First-principles data

[DFT (r2SCAN)] hcp Ru: average DOS within approximately ±0.2 eV of the Fermi level = 0.795 states/eV per atom, average electron speed at the Fermi level = 6.631 10⁵ m/s
[MS2] FePd (Pm-3m), in the CoFe lattice: average DOS within approximately ±0.2 eV of the Fermi level = 0.855 states/eV per atom, average electron speed at the Fermi level = 4.133 10⁵ m/s, spin polarization near the Fermi level = -78.42 %, largest single-site spin moment (m_max) = 2.841 Bohr magnetons [measured: unstrained FePd (CuAu (L1_0) type, ordered, P4/mmm): ordered moment 2.9 μB (for Fe, extrapolated to 0 K, neutron diffraction and magnetization)]
[DFT (r2SCAN)] Si2C3 (R3m), external pressure of 12 GPa: average DOS within approximately ±0.2 eV of the Fermi level = 0.047 states/eV per atom
[LAK] WOS (Cmmm), uniaxial [100] strain of +2%, laterally clamped: average DOS within approximately ±0.2 eV of the Fermi level = 0.324 states/eV per atom
[DFT-PBE] NiFe5 (C2/m), +2.4% [010] uniaxial strain: average DOS within approximately ±0.2 eV of the Fermi level = 0.822 states/eV per atom, spin polarization near the Fermi level = -43.97 %, largest single-site spin moment (m_max) = 2.596 Bohr magnetons
[rSCAN] Cr3ZrHfN5 (Imm2), in the HfZrTi3N5 lattice: average DOS within approximately ±0.2 eV of the Fermi level = 0.256 states/eV per atom, spin polarization near the Fermi level = 9.97 %, largest single-site spin moment (m_max) = 3.044 Bohr magnetons
[rev-vdW-DF2] RuBNP (P-6m2): average DOS within approximately ±0.2 eV of the Fermi level = 0.541 states/eV per atom, average electron speed at the Fermi level = 3.051 10⁵ m/s
[DFT (r2SCAN)] moncheite (PtTe2): average DOS within approximately ±0.2 eV of the Fermi level = 0.389 states/eV per atom, average electron speed at the Fermi level = 5.512 10⁵ m/s